DFT results

MgLu₂Ga(110) (space group #225), film thickness 7.5 Å
functional: GGA-PBEsol
average nearest-neighbor distance: 3.007 Å
film thickness measured between the outermost atomic centers: 5.930 Å
minimum atomic pair distance r_min: 2.980 Å

Li₂NbBiO₆(112̄0) (space group #148), film thickness 5.2 Å
functional: GGA-PBEsol
average nearest-neighbor distance: 1.938 Å
film thickness measured between the outermost atomic centers: 4.705 Å
minimum atomic pair distance r_min: 1.759 Å

TiVO₄(010) (space group #65), film thickness 6.6 Å
functional: GGA-PBE
average nearest-neighbor distance: 1.847 Å
film thickness measured between the outermost atomic centers: 5.889 Å
minimum atomic pair distance r_min: 1.778 Å

ZrS₂(010) (space group #14), film thickness 9.5 Å
functional: GGA-PBEsol
average nearest-neighbor distance: 2.453 Å
film thickness measured between the outermost atomic centers: 8.219 Å
minimum atomic pair distance r_min: 2.339 Å

ordered Cd₀.₅Zn₀.₅S₀.₅Se₀.₅(112̄0) (space group #156), film thickness 6.1 Å
functional: GGA-PBE
average nearest-neighbor distance: 2.410 Å
film thickness measured between the outermost atomic centers: 4.706 Å
minimum atomic pair distance r_min: 2.292 Å

SnS₂(001) (space group #227), film thickness 7.9 Å
functional: GGA-PBE
average nearest-neighbor distance: 2.537 Å
film thickness measured between the outermost atomic centers: 5.754 Å
minimum atomic pair distance r_min: 2.487 Å

HfNiSi₂(100) (space group #31), film thickness 3.8 Å
functional: GGA-PBEsol
average nearest-neighbor distance: 2.385 Å
film thickness measured between the outermost atomic centers: 2.299 Å
minimum atomic pair distance r_min: 2.277 Å

NbWO₄(100) (space group #65), film thickness 3.5 Å
functional: GGA-PBE
average nearest-neighbor distance: 1.959 Å
film thickness measured between the outermost atomic centers: 2.648 Å
minimum atomic pair distance r_min: 1.926 Å

TaNbN2 (space group Imm2), (100) surface, 8.9 Å film
functional: GGA-PBE
average nearest-neighbor distance: 2.158 Å
film thickness measured between the outermost atomic centers: 7.248 Å
minimum atomic pair distance r_min: 2.050 Å

ordered GeS₀.₅Se₀.₅ (space group #11), atomically thin sheet, 3 layers thick
functional: rev-vdW-DF2
average nearest-neighbor distance: 2.482 Å
distance between the outermost atomic planes: 13.34 Å
average interlayer spacing: 5.367 Å

SnSTe (space group F-43m), (001) surface, 16.9 Å film
functional: GGA-PBE
average nearest-neighbor distance: 2.706 Å
film thickness measured between the outermost atomic centers: 14.45 Å
minimum atomic pair distance r_min: 2.497 Å

Pd₃Cu(100) (space group #139), film thickness 5.7 Å
functional: GGA-PBEsol
average nearest-neighbor distance: 2.642 Å
film thickness measured between the outermost atomic centers: 3.797 Å
minimum atomic pair distance r_min: 2.595 Å

InP, slab cut parallel to the (110) plane, thickness ≈ 8 Å, As substituted for the outermost P
functional: GGA-PBE
average nearest-neighbor distance: 2.573 Å
distance between the outermost atomic planes: 7.095 Å
first-neighbor distance from a substitutional site to the film's host atoms: 2.622 Å

bcc W(111), film thickness 15.6 Å
functional: GGA-PBE
average nearest-neighbor distance: 2.658 Å
film thickness measured between the outermost atomic centers: 14.14 Å
minimum atomic pair distance r_min: 2.498 Å

Ga₃AlIn₂N₆(101̄0) (space group #157), film thickness 9.9 Å
functional: GGA-PBEsol
average nearest-neighbor distance: 1.928 Å
film thickness measured between the outermost atomic centers: 8.151 Å
minimum atomic pair distance r_min: 1.844 Å

CuBiS₂(010) (space group #62), film thickness 3.9 Å
functional: GGA-PBEsol
average nearest-neighbor distance: 2.278 Å
film thickness measured between the outermost atomic centers: 2.584 Å
minimum atomic pair distance r_min: 2.204 Å

wurtzite GaSb (space group P63mc), (10-10) surface, 14.9 Å film
functional: GGA-PBEsol
average nearest-neighbor distance: 2.622 Å
film thickness measured between the outermost atomic centers: 13.02 Å
minimum atomic pair distance r_min: 2.569 Å

PdNi(112̄0) (space group #187), film thickness 5.3 Å
functional: GGA-PBEsol
average nearest-neighbor distance: 2.430 Å
film thickness measured between the outermost atomic centers: 4.135 Å
minimum atomic pair distance r_min: 2.355 Å

KAlTi₂O₆(110) (space group #38), film thickness 4.3 Å
functional: GGA-PBEsol
average nearest-neighbor distance: 1.836 Å
film thickness measured between the outermost atomic centers: 3.423 Å
minimum atomic pair distance r_min: 1.676 Å

CoPdSi2 (space group P21/m), (010) surface, 4.9 Å film
functional: GGA-PBE
average nearest-neighbor distance: 2.269 Å
film thickness measured between the outermost atomic centers: 3.342 Å
minimum atomic pair distance r_min: 2.206 Å

ScTaFe(110) (space group #69), film thickness 6.8 Å
functional: GGA-PBEsol
remark: doubtful
average nearest-neighbor distance: 2.500 Å
film thickness measured between the outermost atomic centers: 6.263 Å
minimum atomic pair distance r_min: 2.421 Å

Pt4InSb (space group C2/m), (010) surface, 4.0 Å film
functional: GGA-PBEsol
average nearest-neighbor distance: 2.547 Å
minimum atomic pair distance r_min: 2.517 Å

ordered Mg₀.₅Cd₀.₅S(112̄0) (space group #156), film thickness 4.1 Å
functional: GGA-PBE
average nearest-neighbor distance: 2.409 Å
film thickness measured between the outermost atomic centers: 2.489 Å
minimum atomic pair distance r_min: 2.380 Å

1T-PtSSe, atomically thin sheet, 3 layers thick
functional: PBE+D3(BJ)
average nearest-neighbor distance: 2.448 Å
distance between the outermost atomic planes: 12.14 Å
average interlayer spacing: 4.800 Å